{"formula": "PtGe3O8", "sg": "No. 15", "xc": "an optimally tuned hybrid (PBE-based)", "tuned percentage of short-range HF exchange [%]": 24.1, "second central moment of the Wannier function used in the tuning procedure [Å²]": 0.85}
{"formula": "Hf3N4 (hafnium(IV) nitride)", "sg": "No. 62", "xc": "an optimally tuned hybrid (PBE-based)", "tuned percentage of short-range HF exchange [%]": 18.3, "second central moment of the Wannier function used in the tuning procedure [Å²]": 1.83}
{"formula": "GaTe (gallium telluride)", "sg": "No. 166", "xc": "an optimally tuned hybrid (PBE-based)", "tuned percentage of short-range HF exchange [%]": 27.1, "second central moment of the Wannier function used in the tuning procedure [Å²]": 3.63}
{"formula": "InAl3S4", "sg": "No. 194", "xc": "an optimally tuned hybrid (PBE-based)", "tuned percentage of short-range HF exchange [%]": 33.6, "second central moment of the Wannier function used in the tuning procedure [Å²]": 2.26}